DFT results

crystal	case	method	remark	result
Al(C2H5)2Cl(ads) → Al(C2H5)2(ads) + Cl(ads) on NiAl(110) with mixed Al/Ni termination	-	rev-vdW-DF2	this method missed its lab check; no saddle was found on the path	energy of the proposed path's top above the adsorbed reactant 0.17 eV; energy of the proposed path's top relative to the gas-phase reactant -1.17 eV
cyclo[CH(SiH2)CHCHCHCH]* decomposition to adsorbed cyclopentadienyl and SiH2* over Ni-terminated δ-Ni2Si(100) (indexed with b < a < c)	-	RPBE//rev-vdW-DF2	no saddle, as the path falls straight to the products	energy of the proposed path's top above the adsorbed reactant 0.62 eV
cyclo[CH(SiI)CHCHCHCH]* to cyclo[CH(Si)CHCHCHCH]* + I* over Si-terminated C54-TiSi2(111)	-	RPBE//rev-vdW-DF2	no saddle, as the path falls straight to the products	energy of the proposed path's top above the adsorbed reactant 0.65 eV
MoO2Cl2* → MoO2Cl* + Cl* on Mo(321)	-	optB88-vdW//rev-vdW-DF2	the same calculation in rev-vdW-DF2 missed its lab check; it probably has a faster way to split; no saddle, as the path falls straight to the products	energy of the proposed path's top above the adsorbed reactant 0.21 eV; energy of the proposed path's top relative to the gas-phase reactant -5.89 eV
surface reaction Rh(C2H4)(PF3)2_ads → Rh(PF3)2_ads + C2H4_ads at the Al/Rh-terminated (110) surface of RhAl	-	RPBE//rev-vdW-DF2	no saddle was found on the path; the top lies below the separated reactants or products	energy of the proposed path's top above the adsorbed reactant -0.05 eV
the reaction Ta(NH2)Cl3* → Ta(NH2)Cl2* + Cl* on N-terminated ε-TaN(10-11)	-	r²SCAN+rVV10//rev-vdW-DF2	the same calculation in rev-vdW-DF2 missed its lab check; no saddle was found on the path	energy of the proposed path's top above the adsorbed reactant 0.00 eV
reaction Ru(acac)2(CO)* → Ru(acac)2* + CO* on Ru(10-11)	acac: acetylacetonate	RPBE//rev-vdW-DF2	an earlier saddle may be higher; no saddle was found on the path; the top lies below the separated reactants or products	energy of the proposed path's top above the adsorbed reactant -0.23 eV
the reaction Co(PF3)3* → Co(PF3)2* + PF3* on Co/Si-terminated CoSi(100)	-	optB88-vdW//rev-vdW-DF2	the same calculation in rev-vdW-DF2 missed its lab check; no saddle, as the path falls straight to the products	energy of the proposed path's top above the adsorbed reactant 0.14 eV
reaction RuO2* → RuO* + O* on Al-terminated RuAl(100) precovered with 20.5 O per nm²	1.07 nm² surface supercell	RPBE//rev-vdW-DF2	the surface itself rearranges; the layer rearranges into a higher form than its reference, and a lower one may exist; an adsorbed state may be short-lived; the layer has a lower arrangement that the search missed; may include a further rebuilding of the surface; no saddle, and the path may rise further	energy of the proposed path's top above the adsorbed reactant 2.12 eV; energy of the proposed path's top above the separately adsorbed products 5.73 eV
surface reaction Al(CH3)3Cl_ads → Al(CH3)2Cl_ads + CH3_ads at the Al/Co-terminated (110) surface of CoAl	-	optB88-vdW//rev-vdW-DF2	the same calculation in rev-vdW-DF2 missed its lab check; no saddle, as the path falls straight to the products; further bonds break past the saddle	energy of the proposed path's top above the adsorbed reactant 0.42 eV
reaction SiBr2N(CH3)2* → SiBrN(CH3)2* + Br* on Si-terminated ZrSi2(021) (axes c < a < b)	-	RPBE//rev-vdW-DF2	no saddle, as the path falls straight to the products	energy of the proposed path's top above the adsorbed reactant 0.17 eV
RhF2* → RhF* + F* on Rh(111)	-	RPBE//rev-vdW-DF2	no saddle, as the path falls straight to the products	energy of the proposed path's top above the adsorbed reactant 0.21 eV